Calculated properties

Calculations on Nb2 O6 Pb1 Sr1 (I-42m, No. 121) with DFT-PBE yield a DOS within ~0.2 eV of EF of 0.330 states/eV per atom. Calculations on C2 Nb1 Zr1 (P4/mmm, No. 123) with DFT-PBEsol yield a DOS within ~0.2 eV of EF of 0.317 states/eV per atom and an average Fermi velocity of 6.659 10⁵ m/s. With DFT-PBEsol, we obtain for Co1 Cu1 Ti2 (P4/mmm, No. 123) a DOS within ~0.2 eV of EF of 1.268 states/eV per atom, a spin polarization ratio near the Fermi energy of 3.53 % and a highest spin magnetic moment among all atomic sites of 0.600 μ_B. Calculations on C1 Hf2 N2 Nb1 (Imm2, No. 44) with LAK yield a DOS within ~0.2 eV of EF of 0.286 states/eV per atom. Calculations on Ti1 V2 (Fd-3m, No. 227) (uniaxial [111] strain of +1.5%, laterally clamped) with MS2 yield a DOS within ~0.2 eV of EF of 2.755 states/eV per atom. With DFT (r2SCAN), we obtain for CoAl2 (P-3m1) (at 4 GPa) a DOS within ~0.2 eV of EF of 0.441 states/eV per atom, a spin polarization ratio near the Fermi energy of -20.54 % and a highest spin magnetic moment among all atomic sites of 0.941 μ_B. Calculations on O2 Se1 V2 (I41md, No. 109) (P = 4.5 GPa) with WC yield a DOS within ~0.2 eV of EF of 0.847 states/eV per atom and a highest spin magnetic moment among all atomic sites of 0.000 μ_B. With DFT (r2SCAN), we obtain for N3 V2 Zr1 (P-3m1, No. 164) a DOS within ~0.2 eV of EF of 0.669 states/eV per atom. With DFT (LDA), we obtain for Au1 Li2 Pd1 (Fm-3m, No. 225) a DOS within ~0.2 eV of EF of 0.213 states/eV per atom and an average Fermi velocity of 10.95 10⁵ m/s. With DFT (r2SCAN), we obtain for Bi2 Mg4 P2 Pb1 (P4/mmm, No. 123) a DOS within ~0.2 eV of EF of 0.559 states/eV per atom. Calculations on Al2 Co1 Ir1 (Fm-3m, No. 225) (uniaxial [111] strain of +2%, laterally clamped) with DFT (LDA) yield a DOS within ~0.2 eV of EF of 0.413 states/eV per atom and an average Fermi velocity of 3.574 10⁵ m/s. Calculations on Fe4 La1 Lu1 (F-43m, No. 216) with DFT-PBE yield a DOS within ~0.2 eV of EF of 0.874 states/eV per atom, a spin polarization ratio near the Fermi energy of -63.05 % and a highest spin magnetic moment among all atomic sites of 2.227 μ_B. Calculations on Mn3 Ni3 Sn2 (Pm, No. 6) (-2.4% axial strain in the [100] direction) with DFT-PBE yield a DOS within ~0.2 eV of EF of 0.748 states/eV per atom, a spin polarization ratio near the Fermi energy of -3.58 %, a highest spin magnetic moment among all atomic sites of 3.276 μ_B, an E(ε) − E(0) of 3.870 meV atom⁻¹ and an applied uniaxial stress (σ > 0 for tension) of -3.713 GPa. With DFT-PBEsol, we obtain for niobium subnitride (P-31m, No. 162) (fixed V2N cell) a DOS within ~0.2 eV of EF of 0.297 states/eV per atom. With DFT (LDA), we obtain for Ni2 Pd1 Pt1 Si4 (Pm, No. 6) a DOS within ~0.2 eV of EF of 0.251 states/eV per atom. Calculations on HfTi2NbSi4 (Pmmm) (-2.4% biaxial strain in the (001) plane) with DFT-PBE yield a DOS within ~0.2 eV of EF of 0.561 states/eV per atom, an E(ε) − E(0) of 8.991 meV atom⁻¹ and a mean in-plane stress σ∥ (positive = tensile) of -3.795 GPa. Calculations on Ga1 Si1 (I-4m2, No. 119) with PBEsol+SOC yield a DOS within ~0.2 eV of EF of 0.450 states/eV per atom and an average Fermi velocity of 11.25 10⁵ m/s. With DFT (r2SCAN), we obtain for Mo5 Ta3 (Pmmm, No. 47) a DOS within ~0.2 eV of EF of 0.537 states/eV per atom. Calculations on 4H-elemental silver with PBE+SOC yield a DOS within ~0.2 eV of EF of 0.274 states/eV per atom. With r2SCAN+rVV10, we obtain for titanium monoarsenide (P63/mmc, No. 194) a DOS within ~0.2 eV of EF of 0.470 states/eV per atom. Calculations on Ga1 Ni3 Sb1 Zn3 (Amm2, No. 38) (P = 8 GPa) with DFT-PBEsol yield a DOS within ~0.2 eV of EF of 0.380 states/eV per atom. With rSCAN, we obtain for Co1 Ge4 Ni2 Ti1 (Pm, No. 6) a DOS within ~0.2 eV of EF of 0.582 states/eV per atom. Calculations on Ta2W2MoN5 (C2) (at 8 GPa) with DFT-PBEsol yield a DOS within ~0.2 eV of EF of 0.394 states/eV per atom. Calculations on S1 Se5 Ti1 Zr2 (Cm, No. 8) (+2% axial strain in the [010] direction) with PBE+D3(BJ) yield a DOS within ~0.2 eV of EF of 0.128 states/eV per atom, an E(ε) − E(0) of 2.703 meV atom⁻¹ and an applied uniaxial stress (σ > 0 for tension) of 2.006 GPa. Calculations on Cu3Au-type MnPt3 with r2SCAN+rVV10 yield a DOS within ~0.2 eV of EF of 0.702 states/eV per atom, an average Fermi velocity of 4.802 10⁵ m/s, a spin polarization ratio near the Fermi energy of 22.31 % and a highest spin magnetic moment among all atomic sites of 4.030 μ_B. Experimentally, it has an ordered moment of 3.6 μB (Cu3Au type, for Mn, 77 K, neutron diffraction and magnetization). With SCAN, we obtain for Hf1 N3 Ti1 Zr1 (P3m1, No. 156) (fixed HfZrVN3 cell) a DOS within ~0.2 eV of EF of 0.313 states/eV per atom. With optB86b-vdW, we obtain for monoclinic niobium(IV) telluride (C2/m, No. 12) (+0.8% equibiaxial strain in (001)) a DOS within ~0.2 eV of EF of 0.427 states/eV per atom. With GFN1-xTB (tight binding), we obtain for a nanosheet of S3 Se1 Ti1 W1 a DOS within ~0.2 eV of EF of 0.485 states/eV per atom. With DFT (r2SCAN), we obtain for MoAl2 (Fm-3m) a DOS within ~0.2 eV of EF of 0.510 states/eV per atom, an average Fermi velocity of 5.923 10⁵ m/s and a spin polarization ratio near the Fermi energy of -24.91 %. With revTPSS, we obtain for VMoN2 (P-3m1) a DOS within ~0.2 eV of EF of 0.467 states/eV per atom and an average Fermi velocity of 4.960 10⁵ m/s. Calculations on Ag3Au3Sb2 (R3m) (at 4 GPa) with DFT-PBEsol yield a DOS within ~0.2 eV of EF of 0.405 states/eV per atom. Calculations on La1 Si4 Ti3 (Pm, No. 6) (-3.6% equibiaxial strain in (010)) with DFT (r2SCAN) yield a DOS within ~0.2 eV of EF of 0.563 states/eV per atom, an E(ε) − E(0) of 29.64 meV atom⁻¹ and a mean in-plane stress σ∥ (positive = tensile) of -7.509 GPa.